Computed values

Crystal	Symmetry	System	Functional	Result	measured
AgZnVO₄	No. 82	-	HISS	computed smallest direct gap 4.800 eV	-
ZnSnSCl2	Cmcm	-	DSH	computed band gap 3.54 eV	-
Zr₄V₃N₇	No. 160	Sc_{Zr} (site 2 of 4), Sc doping level: 25%	HISS	density of states within about 0.4 eV of the Fermi level 0.298 states/eV per atom	-
La3NbO7	Cmcm	Sc substituting for La (4-fold site), 1 in 12	PBE0	computed widest gap near the Fermi level 5.128 eV; computed gap between filled and empty levels 5.128 eV	undoped La3NbO7 (phase not stated): band gap = 3.9 eV (powder)